{"formula": "M-phase (P21/c) ZrO2 (-101) film with 8 layers of metal ions and vacuum on both sides", "case": "clean surface, 2×1 supercell", "xc": "r2SCAN+rVV10", "remark": "not checked against measurements", "surface stress fxx (x along the 10.47 Å cell edge, tensile > 0) [N/m]": -3.54, "diagonal component of the surface stress tensor perpendicular to the 10.47 Å lattice vector (tension taken as positive) [N/m]": 1.67, "shear surface stress along the 10.47 Å cell edge (absolute value) [N/m]": 0.03}
{"formula": "gaseous NiO2", "case": "name: nickel dioxide", "xc": "B2GP-PLYP-D3(BJ)//ωB97X-D3(BJ)", "remark": "not checked against measurements; the double hybrid and the other functionals disagree; a ground state's spin is unsure", "anion vertical detachment energy [eV]": 4.21}
{"formula": "PdNiP", "sg": "#189", "case": "geometry optimized at the r²SCAN level", "xc": "DFT (PBEsol)", "average carrier speed at the Fermi level [×10⁵ m/s]": 3.72}
{"formula": "reaction Ta((CH3)3CNH)(NH2)* → Ta((CH3)3CNH2)(NH)* on N-terminated ε-TaN(10-11)", "xc": "harmonic transition-state theory on RPBE//rev-vdW-DF2", "log10 k_fwd (s⁻¹) at 200 °C": -1.2, "log10 k_fwd (s⁻¹) at 300 °C": 1.4, "log10 k_fwd (s⁻¹) at 400 °C": 3.3, "log10(k_rev/s⁻¹) at 300 °C": 2.6}
{"formula": "amorphous In-Ga-Zn oxide (In:Ga:Zn = 4:1:1)", "case": "In atom (with a share of the trapped electrons; neighbours O at 2.12, 2.17, 2.17, 2.33 and 2.47 Å; nearest metal In at 3.16 Å; 2.07 Å from the defect) at an O vacancy (charge 0; the missing O was bonded to 3 In and 1 Zn; nearest metals In at 1.7 Å, In at 2.1 Å, Zn at 2.3 Å, In at 2.4 Å and Zn at 3.3 Å)", "xc": "LAK ΔSCF on r2SCAN geometries", "remark": "not checked against measurements; a learned potential made the glass; it may ionize in a larger cell", "In 3d binding energy relative to the average for indium in the defect-free film [eV]": -0.06}
{"formula": "gas-phase ion-pair formation e⁻ + NiF(acac) → NiF⁺ + acac⁻ + e⁻", "case": "acac: acetylacetonato", "xc": "PBE0-D3(BJ)//ωB97X-D3(BJ)", "remark": "not checked against measurements", "0 K thermochemical limit for the reaction [eV]": 10.77}
{"formula": "Si0.5Ge0.5(100)-2×1 surface with one hydrogen atom bonded to each end of every dimer", "case": "reaction Si-H* + SiHCl3 → Si-Cl* + SiH2Cl2, 1.22 nm² periodic slab model", "xc": "ωB97M-V//r2SCAN+rVV10 with a CCSD(T) cluster correction", "remark": "not checked against measurements; one random arrangement of the alloy", "energy change of reaction from isolated reactants to adsorbed products [eV]": -0.30, "ΔEr for non-interacting reactants going to non-interacting products [eV]": 0.00, "reaction energy for desorption of the gaseous product [eV]": 0.29}
{"formula": "t-phase HfO2 (space group P42/nmc) with 12.5 cation% Si", "case": "cell and ions relaxed to zero stress, single Hf28Si4O64 SQS cell", "xc": "DFT-LDA", "remark": "not checked against measurements; the tetragonal cell is distorted, and is tetragonal only on average; the cell is held, and may deform if free", "mean electronic dielectric constant": 4.95}
{"formula": "Mo5Si3", "sg": "I4/mcm", "case": "interstitial N", "xc": "DFT (PBEsol)", "remark": "not checked against measurements", "relative formation energy of N (most stable site = 0) under extreme Mo-rich conditions, at which a native defect forms at no energy cost [eV]": 0.26, "relative formation energy of N (most stable site = 0) under extreme Si-rich conditions, at which a native defect forms at no energy cost [eV]": 0.09, "ΔEf relative to the most stable N site (midpoint chemical potentials) [eV]": 0.00}
{"formula": "vapor-phase elimination of atomic H from PH2(CF3) to give PH(CF3)", "xc": "CCSD(T)//ωB97X-D3(BJ)", "remark": "not checked against measurements", "0 K bond dissociation energy [eV]": 3.50}
{"formula": "Ru", "sg": "P63/mmc", "case": "O-O pair (interstitial O), 96-site supercell, 2.15 Å apart, sharing 2 host neighbours, each O beside 4 Ru", "xc": "r2SCAN meta-GGA", "remark": "not checked against measurements; the interaction reaches far, so further shells and periodic images may matter", "binding energy Eb (positive values indicate an attractive interaction) [eV]": -0.122}
{"formula": "β-Ga2O3", "case": "N at an interstitial site (N(i)), total magnetization (μB): 1 for q = 0, 0 for q = -1, metastable minimum for q = 0", "xc": "HSE06 hybrid DFT", "remark": "such energies were too low in their lab check", "vertical defect-to-conduction-band transition energy, initial charge -1 [eV]": 3.04}
{"formula": "P_Te point defect in suspended monolayer GaTe", "xc": "dielectric-dependent range-separated hybrid r2SCAN", "remark": "the defect holds the carrier little better than the perfect sheet does; such values missed their lab check", "E(+/0) - E_VBM [eV]": 0.26, "E_CBM - E(+/0) [eV]": 2.58, "ε(+1/0) − E_vac [eV]": -5.83}
{"formula": "zinc- and titanium-codoped wurtzite AlN, with 8.33% and 8.33% of cation sites occupied, respectively", "case": "stress-free, single Al40Zn4Ti4N48 special quasirandom structure, collective polarization reversal through the hexagonal-BN-like intermediate", "xc": "r2SCAN meta-GGA", "remark": "not checked against measurements", "energy barrier to polarisation reversal, ΔEb [meV per formula unit]": 187.5, "total energy change on polarization reversal with the dopant configuration frozen [meV per formula unit]": 3.8, "c-axis spontaneous polarization, half the polarization change on switching [μC/cm²]": 130.4}
{"formula": "amorphous In-Ga-Zn-O (In:Ga:Zn = 1:1:2)", "case": "In atom (neighbours O at 2.09, 2.10, 2.12, 2.18 and 2.21 Å; nearest metal Zn at 3.20 Å; 3.52 Å from the defect) at an O vacancy (charge +2; the missing O was bonded to 1 In, 1 Ga and 2 Zn; nearest metals Zn at 2.4 Å, Zn at 2.4 Å, Ga at 2.6 Å, Zn at 3.3 Å and Ga at 3.4 Å)", "xc": "r2SCAN meta-GGA", "remark": "not checked against measurements; a learned potential made the glass; includes a lasting rearrangement of the glass; without the cell's charged background, about 0.2 eV higher per unit of positive charge; with the core hole its sign may differ", "initial-state In 1s binding energy relative to the average for indium in the defect-free film [eV]": -0.43, "initial-state indium 1s core-electron binding energy minus that of the same atom without the defect [eV]": -0.90}
{"formula": "tetragonal (P42/nmc) Hf0.5Zr0.5O2 with Y on 6.25% of the cation sites and compensating vacancies on 1.56% of the O sites", "case": "clamped to the polar phase's (111) plane at +3% biaxial strain, in its own lowest orientation, one quasi-random Hf15Zr15Y2O63 cell", "xc": "r2SCAN+rVV10", "remark": "this method missed its lab check; the tetragonal cell is distorted, and is tetragonal only on average", "energy relative to the polar orthorhombic Pca2_1 film [meV per formula unit]": -12.4}
{"formula": "aqueous half-reaction [TiO(OH)3]⁻ + H2O + H⁺ + e⁻ ⇌ [Ti(OH)4(H2O)]⁻", "xc": "ωB97M-V/SMD//B3LYP-D4 with no outer waters", "remark": "this method missed its lab check; the method's mean absolute error on like measurements is 0.49 V", "standard potential E° vs. SHE [V]": -0.77}
{"formula": "the gas-phase ion-pair formation e⁻ + Zr(NMe2)2 → Zr(NMe2)⁺ (rearranged) + NMe2⁻ + e⁻", "xc": "B2GP-PLYP-D3(BJ)//ωB97X-D3(BJ)", "remark": "not checked against measurements; a ground state's spin is unsure", "0 K thermochemical limit for the reaction [eV]": 9.05}
{"formula": "bare Ir(111)", "case": "surface Ir atom (bonded to 9 Ir, and to Hf of the adsorbate; level with the adsorbate-free surface's top heavy atom; one of 2 alike) beside intact adsorbed Hf(NMe2)4, coverage 0.98 per nm²", "xc": "r2SCAN ΔSCF on r2SCAN+rVV10 geometries", "remark": "its lab check passed, but had no case like this", "Ir 4f7/2 core-level binding energy (CLBE, Fermi-level reference, aligned to one measured peak) [eV]": 60.25, "ΔBE(Ir 4f7/2) vs. the substrate peak [eV]": -0.56, "Ir 4f7/2 CLS in the initial-state approximation, relative to the substrate peak [eV]": -0.64, "Ir 4f7/2 core-level shift from the substrate line (final-state part only) [eV]": 0.08}
{"formula": "F-adsorbed NiAl(110) (θ = 13.0 F/nm², initially adsorbate-free surface)", "case": "reaction HF(g) → F(surface) + 1/2 H2(g), in-plane supercell area: 0.92 nm2", "xc": "RPBE//r2SCAN+rVV10", "remark": "r2SCAN+rVV10 missed its lab check; a rebuilt layer, which a real surface needn't reach", "average ΔE of reaction over the coverage range from zero to the present coverage [eV]": -1.16}
{"formula": "single gas-phase pair of neutral O and W atoms", "case": "lowest electronic state found, relative to the separated-atom limit", "xc": "scalar-relativistic ωB97M-V", "remark": "not checked against measurements; lacks spin-orbit coupling, which matters here", "energy relative to the separated atoms at R = 1.4 Å [eV]": -3.924, "energy relative to the separated atoms at R = 1.5 Å [eV]": -6.209}
{"formula": "AlRu", "sg": "#221", "case": "free-standing (110) slab, 0.84 nm thick,, 4 monolayers", "xc": "PBEsol on rescaled r2SCAN geometries", "remark": "not checked against measurements", "excess energy with respect to bulk at 0 K [eV/atom]": 0.492, "effective surface energy γ_eff at 0 K (excess energy per nominal area) [J/m^2]": 2.52}
{"formula": "gaseous WO2(OEt)2⁻", "case": "doublet, anion of: diethoxodioxotungsten", "xc": "ωB97X-D3(BJ)", "Hirshfeld partial charge on tungsten [e]": 0.62, "q_Hirshfeld of each terminal O on the central W [e]": -0.48, "least positive Hirshfeld charge on one ethoxo ligand [e]": -0.35, "most positive Hirshfeld charge on one ethoxo ligand [e]": -0.30, "Hirshfeld spin population on the W atom": 0.81, "Hirshfeld spin density on each terminal O of the central W atom": 0.01}
{"formula": "diamond cubic Si", "case": "B substitutional (B(Si)), 1E20 defects/cc, defect charge -1, free-carrier scattering off", "xc": "HSE06 (partly with r2SCAN force constants) + T-matrix and Boltzmann transport", "remark": "the same calculation in r2SCAN missed its lab check on dopants that give free carriers", "phonon thermal conductivity at 300 K with the defect's mass mismatch but unchanged force constants [W/m·K]": 153, "lattice thermal conductivity at 300 K with defect scattering from force-constant changes only [W/m·K]": 149}